{"formula": "hydroxylated m-HfO2(-111) slab with 2.3 singly coordinated and 2.3 bridge-bonded OH groups per nm² of surface", "case": "surface Hf atom (bonded to 7 O, and to Cl of the adsorbate; 1.8 Å below the adsorbate-free surface's top heavy atom) beside intact adsorbed ZrCl4, coverage = 0.76/nm2", "xc": "HSE06 ΔSCF on r2SCAN+rVV10 geometries", "remark": "its lab check passed, but had no case like this; at best metastable, as a reacted form is lower; a bond of the surface opens; less sure for a transition metal in a compound", "core-level Hf 4f7/2 binding-energy shift (relative to the substrate's own line) [eV]": 0.15}